BH4O8PSr2 in I-4
functional: HSE06 with spin-orbit coupling where it matters, over all directions
conduction-band effective mass: 0.50 m₀